Calculated properties

Q: What does RPBE on rescaled rev-vdW-DF2 geometries give for O_Cu in Cu(100) (site depth 5.4 Å) (O relaxes off the site) (remark: the same calculation in rev-vdW-DF2 missed its lab check on pure metals)?
A: The formation energy of substitutional O on the Cu site relative to H$_2$O(g) − H$_2$(g) and Cu(s) is 2.90 eV.

Task: estimate the r2SCAN+rVV10 on rescaled rev-vdW-DF2 geometries result for Ag in place of one Ir atom in the top plane of the stepped Ir(211) surface (remark: the same calculation in rev-vdW-DF2 missed its lab check on pure metals).
Answer: substitution energy of Ag for Ir relative to bulk Ag and bulk Ir -0.43 eV and segregation energy E$_{seg}$ with respect to the same type of site at a depth of 4.6 Å (negative if this site is favoured) -2.02 eV

Q: What does BEEF-vdW on rescaled rev-vdW-DF2 geometries give for B_Ru in RuAl(110) (Al/Ru-terminated, site depth 2.1 Å) (B relaxes off the site) (remark: the same calculation in rev-vdW-DF2 missed its lab check on pure metals)?
A: The substitutional impurity formation energy (μ_B set by gaseous BH$_3$ minus 3/2 H$_2$, μ_Ru by bulk solid Ru) is 0.36 eV and the segregation energy E$_{seg}$ with respect to the same type of site at a depth of 4.2 Å (negative if this site is favoured) is -1.07 eV.

Q: What does r2SCAN+rVV10 on rescaled rev-vdW-DF2 geometries give for Si-terminated NbSi$_2$(10-12) with one Nb atom 0.7 Å below the surface replaced by Cu (remark: the same calculation in rev-vdW-DF2 missed its lab check on pure metals)?
A: The substitution energy of Cu for Nb relative to bulk Cu and bulk Nb is 1.72 eV and the segregation energy E$_{seg}$ with respect to the same type of site at a depth of 4.1 Å (negative if this site is favoured) is -1.91 eV.

Q: What does r²SCAN give for ruthenium in place of an tantalum atom in amorphous Ta$_4$N$_5$ (mean over sites) (remark: not checked against measurements; a learned potential made the glass)?
A: The substitutional formation energy referenced to bulk Ru and bulk Ta is 2.09 eV.

Q: What does rev-vdW-DF2 give for Hf_Si in NiSi(111) (Ni/Si-terminated, site depth 2.5 Å) (axes b < a < c) (remark: this method missed its lab check on pure metals)?
A: The substitution energy of Hf for Si relative to bulk Hf and bulk Si is 0.20 eV and the segregation energy E$_{seg}$ with respect to the same type of site at a depth of 4.9 Å (negative if this site is favoured) is -0.32 eV.

Q: What does RPBE on rescaled rev-vdW-DF2 geometries give for Mg in place of one Rh atom 3.7 Å below the Rh(100) surface (remark: the same calculation in rev-vdW-DF2 missed its lab check on pure metals)?
A: The substitution energy of Mg for Rh relative to bulk Mg and bulk Rh is -0.66 eV.

Q: What does rev-vdW-DF2 give for O in place of one Si atom 5.1 Å below the Si-terminated PtSi(011) surface (axes b < a < c, O relaxes off the site) (remark: this method missed its lab check on pure metals)?
A: The formation energy of substitutional O on the Si site relative to H$_2$O(g) − H$_2$(g) and Si(s) is 2.92 eV.

Q: What does RPBE on rescaled rev-vdW-DF2 geometries give for Rh_Sc in Al$_3$Sc(111) (Al/Sc-terminated, site depth 4.9 Å) (remark: the same calculation in rev-vdW-DF2 missed its lab check on pure metals)?
A: The substitution energy of Rh for Sc relative to bulk Rh and bulk Sc is 0.80 eV.

Q: What does RPBE on rescaled rev-vdW-DF2 geometries give for a single Ga-for-Rh substitution 0.8 Å deep in Si-terminated RhSi(011) (MnP prototype) (axes b < a < c) (remark: the same calculation in rev-vdW-DF2 missed its lab check on pure metals)?
A: The substitutional impurity formation energy (μ_Ga set by gaseous GaH$_3$ minus 3/2 H$_2$, μ_Rh by bulk solid Rh) is 0.45 eV.

Q: What does RPBE on rescaled rev-vdW-DF2 geometries give for the As_Mo defect 5.0 Å beneath the Si-terminated surface of tetragonal MoSi$_2$(112) (remark: the same calculation in rev-vdW-DF2 missed its lab check on pure metals)?
A: The substitutional impurity formation energy (μ_As set by gaseous AsH$_3$ minus 3/2 H$_2$, μ_Mo by bulk solid Mo) is 4.42 eV.

Q: What does RPBE on rescaled rev-vdW-DF2 geometries give for Si-terminated TaSi$_2$(10-12) with one Ta atom 4.2 Å below the surface replaced by Pt (remark: the same calculation in rev-vdW-DF2 missed its lab check on pure metals)?
A: The substitution energy of Pt for Ta relative to bulk Pt and bulk Ta is 1.60 eV.

Task: estimate the BEEF-vdW on rescaled rev-vdW-DF2 geometries result for Ge in place of one Ru atom 0.7 Å below the Ru(10-10) surface (Ge relaxes off the site) (remark: the same calculation in rev-vdW-DF2 missed its lab check on pure metals).
Answer: substitution energy of Ge for Ru relative to bulk Ge and bulk Ru -1.18 eV and segregation energy E$_{seg}$ with respect to the same type of site at a depth of 4.6 Å (negative if this site is favoured) -1.44 eV

Q: What does rev-vdW-DF2 give for W in place of one Si atom 6.1 Å below the Si-terminated CoSi2(111) surface (remark: this method missed its lab check on pure metals; the thin clean slab is slightly more stable with its upper planes slid)?
A: The substitution energy of W for Si relative to bulk W and bulk Si is 0.83 eV.

Q: What does BEEF-vdW on rescaled rev-vdW-DF2 geometries give for Si-terminated NiSi$_2$(111) with one Si atom in the surface plane replaced by O (O relaxes off the site) (remark: the same calculation in rev-vdW-DF2 missed its lab check on pure metals)?
A: The formation energy of substitutional O on the Si site relative to H$_2$O(g) − H$_2$(g) and Si(s) is 1.07 eV and the segregation energy E$_{seg}$ with respect to the same type of site at a depth of 4.6 Å (negative if this site is favoured) is -0.54 eV.

Q: What does r2SCAN+rVV10 on rescaled rev-vdW-DF2 geometries give for Br in place of one Si atom 0.4 Å below the Sc-terminated ScSi(010) surface (axes c < a < b, Br relaxes off the site) (remark: the same calculation in rev-vdW-DF2 missed its lab check on pure metals)?
A: The substitutional formation energy E$_f$ (μ_Br from gaseous HBr minus 1/2 H$_2$, μ_Si from bulk solid Si) is -1.48 eV and the segregation energy E$_{seg}$ with respect to the same type of site at a depth of 5.4 Å (negative if this site is favoured) is -2.95 eV.

Task: estimate the PBEsol on r2SCAN geometries result for Hg on Pd's site in amorphous Pd78Cu6Si16 (mean over sites) (remark: not checked against measurements; a learned potential made the glass).
Answer: substitutional formation energy referenced to bulk Hg and bulk Pd 0.40 eV

Task: estimate the r2SCAN+rVV10 on rescaled rev-vdW-DF2 geometries result for Sb substituting for one Al atom at a depth of 2.2 Å in Al/Rh-terminated RhAl(110) (remark: the same calculation in rev-vdW-DF2 missed its lab check on pure metals).
Answer: substitutional impurity formation energy (μ_Sb set by gaseous SbH$_3$ minus 3/2 H$_2$, μ_Al by bulk solid Al) 1.01 eV and segregation energy E$_{seg}$ with respect to the same type of site at a depth of 4.3 Å (negative if this site is favoured) -0.55 eV

Q: What does BEEF-vdW on rescaled rev-vdW-DF2 geometries give for the Al-terminated Al$_3$Ta(110) surface with one Al atom at 5.3 Å depth replaced by In (remark: the same calculation in rev-vdW-DF2 missed its lab check on pure metals)?
A: The substitutional impurity formation energy (μ_In set by gaseous InH$_3$ minus 3/2 H$_2$, μ_Al by bulk solid Al) is -0.74 eV.

Q: What does RPBE on rescaled rev-vdW-DF2 geometries give for one platinum atom incorporated in delta-phase Ni$_2$Si at the nickel lattice site 3.8 Å below the (100) surface terminated by nickel (axes b < a < c) (remark: the same calculation in rev-vdW-DF2 missed its lab check on pure metals; the clean slab may be magnetic)?
A: The E$_{sub}$ (Pt from Pt(s), Ni to FM Ni(s)) is -0.03 eV.

Task: estimate the r2SCAN+rVV10 on rescaled rev-vdW-DF2 geometries result for Si-terminated ZrSi$_2$(021) with one Zr atom 4.6 Å below the surface replaced by Ru (axes c < a < b) (remark: the same calculation in rev-vdW-DF2 missed its lab check on pure metals).
Answer: substitution energy of Ru for Zr relative to bulk Ru and bulk Zr 2.86 eV

Task: estimate the BEEF-vdW on rescaled rev-vdW-DF2 geometries result for a single In-for-Mo substitution in the uppermost atomic plane of Mo(100) (remark: the same calculation in rev-vdW-DF2 missed its lab check on pure metals).
Answer: substitutional impurity formation energy (μ_In set by gaseous InH$_3$ minus 3/2 H$_2$, μ_Mo by bulk solid Mo) -3.57 eV and segregation energy E$_{seg}$ with respect to the same type of site at a depth of 4.6 Å (negative if this site is favoured) -3.00 eV

Q: What does RPBE on rescaled rev-vdW-DF2 geometries give for Mo_W in W(100) (site depth 4.6 Å) (remark: the same calculation in rev-vdW-DF2 missed its lab check on pure metals)?
A: The substitution energy of Mo for W relative to bulk Mo and bulk W is -0.05 eV.

Task: estimate the RPBE on r2SCAN geometries result for tantalum in place of an ruthenium atom in amorphous Ru$_{50}$Ta$_{50}$ (mean over sites) (remark: not checked against measurements; a learned potential made the glass; only 2 sites gave a value).
Answer: substitutional formation energy referenced to bulk Ta and bulk Ru 0.43 eV

Q: What does RPBE on r2SCAN geometries give for tungsten in place of an ruthenium atom in amorphous Ru$_{72}$B$_{28}$ (mean over sites) (remark: not checked against measurements; a learned potential made the glass)?
A: The substitutional formation energy referenced to bulk W and bulk Ru is -0.26 eV.

Q: What does BEEF-vdW on rescaled rev-vdW-DF2 geometries give for S in place of one Ta atom 4.6 Å below the Ta(110) surface (remark: the same calculation in rev-vdW-DF2 missed its lab check on pure metals)?
A: The formation energy of substitutional S on the Ta site relative to H$_2$S(g) − H$_2$(g) and Ta(s) is 0.41 eV.

Q: What does RPBE on rescaled rev-vdW-DF2 geometries give for In in place of one Si atom 2.1 Å below the Ru/Si-terminated CsCl-type RuSi(110) surface (remark: the same calculation in rev-vdW-DF2 missed its lab check on pure metals)?
A: The substitutional impurity formation energy (μ_In set by gaseous InH$_3$ minus 3/2 H$_2$, μ_Si by bulk solid Si) is 0.74 eV and the segregation energy E$_{seg}$ with respect to the same type of site at a depth of 4.2 Å (negative if this site is favoured) is 0.13 eV.

Task: estimate the RPBE on rescaled rev-vdW-DF2 geometries result for O in place of one N atom 2.1 Å below the TiN(100) surface (remark: the same calculation in rev-vdW-DF2 missed its lab check on pure metals; run without spin, though it may be magnetic).
Answer: substitution energy (O taken from gaseous H2O minus H2, N returned to gaseous NH3 minus 3/2 H2) 0.32 eV

Task: estimate the RPBE on rescaled rev-vdW-DF2 geometries result for Si-terminated C54-TiSi$_2$(111) with one outermost-layer Si atom replaced by S (axes a < b < c) (remark: the same calculation in rev-vdW-DF2 missed its lab check on pure metals; the clean surface is partly reconstructed).
Answer: formation energy of substitutional S on the Si site relative to H$_2$S(g) − H$_2$(g) and Si(s) -0.89 eV and segregation energy E$_{seg}$ with respect to the same type of site at a depth of 4.4 Å (negative if this site is favoured) -1.49 eV

Q: What does RPBE on r2SCAN geometries give for ruthenium in place of an tungsten atom in amorphous WSi$_2$ (mean over sites) (remark: not checked against measurements; a learned potential made the glass)?
A: The substitutional formation energy referenced to bulk Ru and bulk W is -0.77 eV.

Task: estimate the rev-vdW-DF2 result for Zn substituting for one Co atom at a depth of 4.3 Å in Co/Si-terminated CoSi(100) (remark: this method missed its lab check on pure metals; the clean slab may be magnetic).
Answer: E$_{sub}$ (Zn from Zn(s), Co to FM Co(s)) 2.05 eV

Q: What does rev-vdW-DF2 give for Br placed in a single Ti vacancy 4.2 Å below the γ-TiAl(110) surface with Al termination (indices of the four-atom cell) (remark: this method missed its lab check on pure metals)?
A: The substitutional formation energy E$_f$ (μ_Br from gaseous HBr minus 1/2 H$_2$, μ_Ti from bulk solid Ti) is 2.18 eV.